Calculated properties

compound & case & method & remark & result \\
\hline
bare Cu(111) & reaction Hf(NMe2)4 → C8H23HfN4* + H* (by C-H scission; Hf(NMe2)4 = tetrakis(dimethylamido)hafnium) at a full inhibitor layer of diethyl sulfide (bound by Et2S → C4H9S* + ½ H2; 2.7 per nm²), 1.48 nm² cell & r²SCAN+rVV10 & the inhibitors move aside, over an unknown barrier & reacting C-H distance at the transition state 2.03 Å; reacting H-Cu distance at the transition state 1.78 Å; reacting C-Cu distance at the transition state 3.10 Å \\
clean Ru(0001) surface & reaction Ru(dmbd)(CO)3 → C9H9O3Ru* + H* (by C-H scission; Ru(dmbd)(CO)3 = tricarbonyl(2,3-dimethylbutadiene)ruthenium) at a full inhibitor layer of butanal (bound by butanal → C4H7O* + ½ H2; 3.8 per nm²), 1.57 nm² periodic slab model & r²SCAN+rVV10 & an unconfirmed saddle; the inhibitors move aside, over an unknown barrier & reacting C-H distance at the transition state 2.01 Å; reacting H-Ru distance at the transition state 1.83 Å; reacting C-Ru distance at the transition state 3.16 Å \\
bare W(110) & reaction Hf(NMe2)4 → C8H23HfN4* + H* (by C-H scission; Hf(NMe2)4 = tetrakis(dimethylamido)hafnium) at a full inhibitor layer of 3-hexyne (bound by hexyne → C6H9* + ½ H2; 3.4 per nm²), less one molecule per cell,, 1.48 nm² cell & r²SCAN+rVV10 & - & reacting C-H distance at the transition state 1.57 Å; reacting H-W distance at the transition state 1.94 Å; reacting C-W distance at the transition state 2.55 Å \\